CaNa$_{2}$Nb$_{2}$O$_{8}$Ta$_{2}$ in Amm2, carriers: electrons, per-atom: 0.05; DFT-r2SCAN; superconducting temperature with 0.05 electrons per atom in r2SCAN 10.9 K; superconducting temperature by anisotropic theory with 0.05 electrons per atom in r2SCAN 11.5 K; electron-phonon coupling λ with 0.05 electrons per atom in r2SCAN 0.92; logarithmic mean energy of the phonons that couple with 0.05 electrons per atom in r2SCAN 15.9 meV
B$_{2}$BeS$_{4}$ in I$\bar{4}$; DFT-r2SCAN; electronic permittivity by r2SCAN 6.05